First-principles data

Q: What does r²SCAN+rVV10//rev-vdW-DF2 give for RuCl2(CO)2 adsorbed on Ru(0001) (remark: the same calculation in rev-vdW-DF2 missed its lab check)?
A: The reaction energy of formation from solid ruthenium and the gases CH₄, H₂O, HCl and H₂ is -0.19 eV.

Q: What does transition-state theory on ωB97M-V//r²SCAN+rVV10 give for the reaction SiCl2(g) + H* → SiHCl2* (insertion in a surface bond) at a surface Si atom on H-terminated Si(001)-(2×1) under −1.5% in-plane strain (2.29 nm² cell) (remark: not checked against measurements)?
A: The log10 of the rate coefficient in s⁻¹ for crossing the barrier out of the adsorbed state at 800 °C is 8.9 and the log10 of the rate coefficient in s⁻¹ for crossing the barrier out of the adsorbed state at 1000 °C is 9.4.

Task: estimate the LAK on r²SCAN geometries result for an O atom (bonded to 1 In and 2 Ga; 2.91 Å from the defect) at an O vacancy (charge 0; the missing O was bonded to 2 In and 1 Ga; nearest metals Ga at 1.5 Å, In at 1.8 Å, In at 2.5 Å, Ga at 3.4 Å and Zn at 3.5 Å) in amorphous mixed oxide of indium, gallium and zinc in the atomic proportions 3:1:2 (remark: such values missed their lab check; a learned potential made the glass).
Answer: ¹⁷O quadrupole coupling C_Q (eQV_zz/h) 4.48 MHz

Task: estimate the BEEF-vdW on rev-vdW-DF2 geometries result for an ordered monolayer of the aminosilane C16H34F3NSi (O-H* + R-SiMe2(NMe2) → O-SiMe2R* + HNMe2, R = 12,12,12-trifluorododecyl) on hydroxylated (0001) surface of α-quartz SiO₂ (geminal silanols, 9.7 OH/nm²) (remark: this kind of calculation missed its lab check).
Answer: SAM packing density with the lowest energy per adsorbate (1.95 vs 2.44 vs 3.25) 1.95 molecules/nm²

Q: What does PBEsol on rescaled RPBE geometries give for F trapped at a vacancy in Ni [Fm-3m] (ferromagnetic, F next to 9 Ni, including the vacancy's formation, F taken from F2 gas) (remark: not checked against measurements)?
A: The dissolution energy neglecting zero-point vibrations is 0.67 eV and the dissolution energy with RPBE zero-point correction is 0.66 eV.

Task: estimate the rev-vdW-DF2 result for Si-terminated IrSi(011) with one Ir atom 3.5 Å below the surface replaced by Cu (axes b < a < c) (remark: this method missed its lab check on pure metals).
Answer: substitution energy of Cu for Ir relative to bulk Cu and bulk Ir 0.67 eV

Task: estimate the rev-vdW-DF2 result for an ordered monolayer of the phosphonic acid C6H7O3P (R-PO(OH)2 → RPO3H* + ½ H2, R = phenyl) on clean (100) facet of TiN (3.2 molecules per nm², 2 per cell) (remark: not checked against measurements).
Answer: reaction energy per molecule relative to the uncoated surface and gas-phase molecules (negative = favorable) -3.25 eV, monolayer formation energy per unit area from the uncoated surface and the gas (negative if favourable) -10.4 eV/nm² and φ (uncoated substrate) 3.19 eV

Task: estimate the DFT-HSE06 result for ScPtSi [Pnma] (r2SCAN structure, axes b < a < c).
Answer: ballistic conductance per unit area across the (111) plane 0.490 ×10¹⁵ S/m²

Q: What does r²SCAN+rVV10//rev-vdW-DF2 give for the reaction Ni(iPr-amd)2* → Ni(CH3CH(CH2)NC(CH3)NCH(CH3)CH3)(iPr-amd)* + H* on Al/Ni-terminated NiAl(110) precovered with 8.5 H per nm² (1.64 nm² cell, iPr-amd: N,N'-diisopropylacetamidinate) (remark: the same calculation in rev-vdW-DF2 missed its lab check on clean surfaces' barriers; the clean surface was searched harder than the layer; it binds differently on the clean surface)?
A: The change in transition-state energy from the clean surface, with both energies relative to the gas is 1.59 eV.

Q: What does r²SCAN+rVV10 give for a freestanding Hf₀.₅Zr₀.₅O₂ membrane with (001) faces and 6 cation layers, derived from the polar oIII polymorph (Pca2_1) (polar axis c, Hf and Zr in alternate planes, with 1 H2O taken up on each face and 1 × (H⁺ taken off on the positive face and H⁺ added on the negative face) per 26 Å² cell) (remark: not checked against measurements)?
A: The deviation of the cation interplanar spacing d_1,2 from its bulk value (planes indexed from the surface with positive polarization charge) is -4.0 %, the deviation of the cation interplanar spacing d_2,3 from its bulk value (planes indexed from the surface with positive polarization charge) is -0.6 %, the deviation of the cation interplanar spacing d_3,4 from its bulk value (planes indexed from the surface with positive polarization charge) is -0.5 %, the deviation of the cation interplanar spacing d_4,5 from its bulk value (planes indexed from the surface with positive polarization charge) is 0.0 % and the deviation of the cation interplanar spacing d_5,6 from its bulk value (planes indexed from the surface with positive polarization charge) is -0.8 %.

Task: estimate the rev-vdW-DF2 + harmonic transition-state theory result for inward diffusion of H at the Ir(111) surface (1.7 H atoms/nm², from its most stable site on the surface to that up to 2.15 Å deep, no tunneling).
Answer: log₁₀ k (T = 200 °C, k in s⁻¹) -5.2, log₁₀ k (T = 300 °C, k in s⁻¹) -2.1 and log₁₀ k (T = 400 °C, k in s⁻¹) 0.1

Q: What does PBE0-D3(BJ) give for gaseous AlEt3(NHMe2)?
A: The d(Al-C), centre to ligand is 1.990 Å, the d(Al-N), centre to ligand is 2.070 Å, the IAO atomic charge at the Al centre is 1.01 e and the atoms-in-molecules (AIM) charge of the central Al atom is 2.34 e.